First-principles data

| Compound | Space group | Theory | Remark | Energy of formation [eV per atom] |
|---|---|---|---|---|
| BiSeO | I4/mmm | DFT (LDA) | - | -0.98 |
| B3As2Sb | Imm2 | revTPSS | doubtful: it includes the strain energy of another functional's geometry | 0.16 |
| NbVB2 | Pmc21 | PET-OMat-S (machine-learned potential) | - | -0.75 |
| TiCoSi | P-62m | PET-OMat-S (machine-learned potential) | - | -0.78 |